{"compound": "TiCl4 adsorbed on a bare RuAl(110) slab", "system": "not dissociated, surface concentration 1.00E14 cm-2", "method": "r2SCAN+rVV10", "remark": "partly dissociated, with a bond stretched by over 18%; at best metastable, as a reacted form is lower in r2SCAN+rVV10", "Q_Bader(adsorbate), net [e]": -1.03, "change in work function on adsorption (ΔΦ) [eV]": 0.18}
{"compound": "clean m-HfO2(-111)", "system": "one impact of a neutral 75 eV Ar atom, incident along the normal, aimed at a point 0.1 Å from the highest Hf atom, on a line that passes 1.69 Å from O at the top and 0.10 Å from Hf 0.9 Å below the top, slab at 0 K", "method": "r2SCAN molecular dynamics", "remark": "the pseudopotentials make the closest collision's repulsion too high; one trajectory, not a mean", "residual kinetic energy of the retained atoms when the run ends at 471 fs [eV]": 9.89, "ΔE_pot at end of run (471 fs) [eV]": 17.20, "final energy loss to the surrounding solid through damping after 471 fs [eV]": 16.61}
{"compound": "fluorine adatom on copper (111)", "method": "transition-state theory on r2SCAN+rVV10", "remark": "this method missed its lab check on barriers; only a scale, as the barrier is under 3 kT", "single-path hopping rate in the most favourable direction at 250 °C [s⁻¹]": 2.7e+11, "single-path hopping rate in the most favourable direction at 400 °C [s⁻¹]": 4.8e+11}
{"compound": "the gas-phase ion-pair formation e⁻ + ZrCl4(PH3) → ZrCl3(PH3)⁺ + Cl⁻ + e⁻", "method": "PBE0-D3(BJ)//ωB97X-D3(BJ)", "remark": "not checked against measurements", "minimum energy thermochemically required for the reaction at 0 K [eV]": 7.57}
{"compound": "gaseous MoH(BH2O)Cl4", "method": "ωB97X-D3(BJ)", "remark": "a species has a lower, rearranged form", "dipole moment μ [D]": 2.20}
{"compound": "ZrHfO4", "space_group": "#7", "system": "migration of the Br interstitial, an ordered alloy, path: the lowest for long-range travel along one line, charge +1", "method": "r²SCAN", "remark": "a rival form or path lies close; not checked against measurements", "lowest principal component of the activation elastic dipole tensor, transition state minus the orientation average of the ground state (positive if the crystal expands) [eV]": -15.0, "intermediate principal component of the activation elastic dipole, saddle point minus orientation-averaged ground state (positive if it expands the crystal) [eV]": -7.1, "largest principal value of the saddle-point elastic dipole tensor relative to the orientationally averaged ground-state dipole tensor (positive for lattice expansion) [eV]": 16.5}
{"compound": "gallium zinc oxide (amorphous, 1 Ga per 1 Zn)", "system": "O atom (bonded to 2 Ga and 1 Zn; 2.57 Å from the defect) at interstitial H (charge -1; as a hydroxyl; nearest metals Ga at 2.4 Å, Ga at 2.5 Å, Zn at 2.5 Å, Ga at 2.7 Å and Ga at 2.9 Å)", "method": "LAK on r2SCAN geometries", "remark": "such values missed their lab check; a learned potential made the glass; metals trap two of the electrons, and in HSE06 such forms are almost never as stable as charge +1; includes a lasting rearrangement of the glass", "¹⁷O NMR quadrupolar coupling parameter C_Q [MHz]": 5.43}
{"compound": "α-Al2O3", "space_group": "R-3c", "system": "P on Al's site, charge +2, no free-carrier scattering, 1e20 defects/cm³", "method": "r2SCAN + T-matrix and Boltzmann transport", "remark": "this method missed its lab check on dopants that give free carriers; the defect's scattering is probably a little low", "average defect scattering rate of 2 THz phonons from the force-constant difference alone [ns⁻¹]": 0.18, "average defect scattering rate of 3 THz phonons from the force-constant difference alone [ns⁻¹]": 1.1, "average defect scattering rate of 4 THz phonons from the force-constant difference alone [ns⁻¹]": 4.1, "average defect scattering rate of 6 THz phonons from the force-constant difference alone [ns⁻¹]": 57, "average defect scattering rate of 8 THz phonons from the force-constant difference alone [ns⁻¹]": 96, "average defect scattering rate of 12 THz phonons from the force-constant difference alone [ns⁻¹]": 130}